First-principles data

- NiAg3 in P6_3/mmc: DFT (LDA) near-Fermi-level density of states (DOS, window half-width ≈ 0.2 eV) 0.523 states/eV per atom
- Ru3CuGa4 in R-3m: AM05 near-Fermi-level density of states (DOS, window half-width ≈ 0.2 eV) 0.278 states/eV per atom
- Mn6SiGeC2 in I-42m: BEEF-vdW near-Fermi-level density of states (DOS, window half-width ≈ 0.2 eV) 0.660 states/eV per atom, spin polarisation of the electronic states near the Fermi level 1.19 %, maximum spin magnetic moment on a single atom 2.693 Bohr magnetons
- La3Cu2Sn4 in C2/m, under biaxial strain of +1% in the (100) plane: HISS near-Fermi-level density of states (DOS, window half-width ≈ 0.2 eV) 0.302 states/eV per atom, strain energy per atom 2.679 meV atom⁻¹, mean biaxial stress (tension positive) 1.576 GPa
- Ti3InO in Cmcm: mBEEF near-Fermi-level density of states (DOS, window half-width ≈ 0.2 eV) 0.580 states/eV per atom
- Hf4PtPd in P4/mmm, +1.5% biaxial strain in the (001) plane: DFT-PBEsol near-Fermi-level density of states (DOS, window half-width ≈ 0.2 eV) 0.512 states/eV per atom, strain energy per atom 5.003 meV atom⁻¹, mean biaxial stress (tension positive) 3.076 GPa
- WV4 in I4/m, under biaxial strain of +1% in the (001) plane: DFT (r2SCAN) near-Fermi-level density of states (DOS, window half-width ≈ 0.2 eV) 1.353 states/eV per atom, strain energy per atom 3.009 meV atom⁻¹, mean biaxial stress (tension positive) 3.326 GPa
- BaMoSe3 in Pm-3m: r2SCAN+rVV10 near-Fermi-level density of states (DOS, window half-width ≈ 0.2 eV) 0.679 states/eV per atom
- Pt2AuSn4 in R-3m, +3% biaxial strain in the (0001) plane, other dimensions held: r2SCAN-L near-Fermi-level density of states (DOS, window half-width ≈ 0.2 eV) 0.361 states/eV per atom
- Mo4AlGeC2 in P-6m2: DFT-PBEsol near-Fermi-level density of states (DOS, window half-width ≈ 0.2 eV) 0.560 states/eV per atom, Hill-averaged shear modulus GH 107.3 GPa, Hill-averaged Young's modulus 275.6 GPa, elastic stiffness coefficient c11 328.2 GPa, elastic stiffness coefficient c12 111.7 GPa, elastic stiffness coefficient c13 173.1 GPa
- HfTa2Si2 in P4/mbm: DFT (LDA) near-Fermi-level density of states (DOS, window half-width ≈ 0.2 eV) 0.222 states/eV per atom
- CoAg in R-3m, under 6 GPa: DFT-PBEsol near-Fermi-level density of states (DOS, window half-width ≈ 0.2 eV) 1.128 states/eV per atom, mean carrier speed at the Fermi energy 3.209 10⁵ m/s, spin polarisation of the electronic states near the Fermi level -74.34 %, maximum spin magnetic moment on a single atom 1.707 Bohr magnetons, M_orb for the most magnetic atomic species 0.087 Bohr magnetons
- InAlPSb in Pmmm, constrained to the InGaPSb lattice: hybrid DFT (HSE06) near-Fermi-level density of states (DOS, window half-width ≈ 0.2 eV) 0.399 states/eV per atom
- ScCo5 in P6/mmm: DFT (LDA) near-Fermi-level density of states (DOS, window half-width ≈ 0.2 eV) 1.712 states/eV per atom, spin polarisation of the electronic states near the Fermi level -59.80 %, maximum spin magnetic moment on a single atom 1.339 Bohr magnetons
- WMoIrCu in Pmm2, +2% uniaxial strain along [010]: DFT (r2SCAN) near-Fermi-level density of states (DOS, window half-width ≈ 0.2 eV) 0.644 states/eV per atom, mean carrier speed at the Fermi energy 4.248 10⁵ m/s, strain energy per atom 7.502 meV atom⁻¹, axial stress under uniaxial loading (tensile positive) 8.343 GPa
- V2Se3 in R-3c: LAK (remark: not the ground state; doubtful) near-Fermi-level density of states (DOS, window half-width ≈ 0.2 eV) 0.839 states/eV per atom